Simulation summary

Formula & Symmetry & Method & Average volume per atom [Å³ per atom] \\
\hline
BaNiAs2 & Cmcm & PBEsol & 20.8 \\
LiAgCl2 & P-4m2 & PET-MAD-S 1.6 (machine-learned potential) & 23.4 \\